DFT results

When substitutional Ga on the Si site adjacent to O in an interstitial position (Ga_Si–Oᵢ) in 4H-silicon carbide (4H polytype, charge 0, spin 1/2, on the quasi-cubic site of Si, about Cs symmetry, nucleus: Si with 4 C at 1.81 to 1.88 Å, 1.81 Å from the atom with the most spin, mean of 2 alike) is calculated with PBEsol on HSE06 geometries (remark: the isotropic part lacks core polarization), the ²⁹Si a_iso is 23.8 MHz and the anisotropic part b of the silicon-29 hyperfine interaction (where A∥ = a + 2b) is 0.59 MHz.